Computed values

[MACE-MPA-0 (machine-learned potential)] monoclinic Ti3Zr2N5 [C2/m], neutral Zr monovacancy, 30-atom cell, from the pure elements: defect formation enthalpy ΔHf = 2.8 eV
[PET-OMat-S (machine-learned potential)] rhombohedral MgGeN2 [R3m], neutral Ge on the Mg site, 28-atom cell, from the pure elements: defect formation enthalpy ΔHf = 2.0 eV
[SevenNet-0+D3(BJ) (machine-learned potential)] hexagonal La2Si3O9 [P63/m], neutral La monovacancy, 28-atom cell, from the pure elements (remark: doubtful): defect formation enthalpy ΔHf = 15.2 eV
[PET-MAD-S 1.6+D3(BJ) (machine-learned potential)] Sc3GaAl4N8 [R-3m], neutral N vacancy (next to 3 Al, 1 Ga and 2 Sc), 32-atom cell, from the pure elements: defect formation enthalpy ΔHf = 3.9 eV
[DFT (LDA)] rhombohedral Zr3Si3N8 [R3], neutral interstitial N, 28-atom cell, from the pure elements (remark: doubtful: it includes the strain energy of another functional's geometry): defect formation enthalpy ΔHf = 1.7 eV
[PBE+D3(BJ)] NbW3S8 [Pmm2], neutral W vacancy (site 1 of 3), 24-atom cell, from the pure elements: defect formation enthalpy ΔHf = 6.4 eV
[DFT (r2SCAN)] PtSeTe [P3m1], neutral Te-on-Pt antisite, 27-atom cell, from the pure elements (remark: doubtful: it includes the strain energy of another functional's geometry): defect formation enthalpy ΔHf = 2.0 eV
[DFT (r2SCAN)] hexagonal WTaS2Se2 [P-6m2], neutral Ta monovacancy, 24-atom cell, from the pure elements (remark: doubtful: it includes the strain energy of another functional's geometry): defect formation enthalpy ΔHf = 5.7 eV
[RPBE] rhombohedral NiO [R-3m], neutral Ni monovacancy, 28-atom cell, O-rich (remark: doubtful: it includes the strain energy of another functional's geometry): defect formation enthalpy ΔHf = -1.0 eV
[PET-OMat-S (machine-learned potential)] orthorhombic SiGe [Cmc21], neutral Si monovacancy, under +2.4% of biaxial strain in the (10-10) plane, 32-atom cell, Ge-rich: defect formation enthalpy ΔHf = 2.8 eV
[PET-OMat-S (machine-learned potential)] Sc4InN5 [R-3m], neutral N vacancy (site 1 of 3), 30-atom cell, from the pure elements: defect formation enthalpy ΔHf = 2.0 eV
[DFT (PBEsol)] HfZrCN [R3m], neutral N vacancy, 28-atom cell, from the pure elements: defect formation enthalpy ΔHf = 3.1 eV
[PET-OMAD-S (machine-learned potential)] ScNbH2 [Pmmm], neutral Nb-on-Sc antisite, 32-atom cell, from the pure elements: defect formation enthalpy ΔHf = 0.8 eV
[PBE+D3(BJ)] trigonal WTaSSe3 [P3m1], neutral interstitial Cu, 24-atom cell, from the pure elements: defect formation enthalpy ΔHf = 0.6 eV
[DFT (PBE)] 2H-AlP, neutral Al monovacancy, 36-atom cell, Al-rich (remark: doubtful: it includes the strain energy of another functional's geometry): defect formation enthalpy ΔHf = 4.9 eV
[PW91] SnSi4Ge5 [Cm], neutral Ge vacancy (site 5 of 5), 30-atom cell, from the pure elements (remark: doubtful: it includes the strain energy of another functional's geometry): defect formation enthalpy ΔHf = 2.0 eV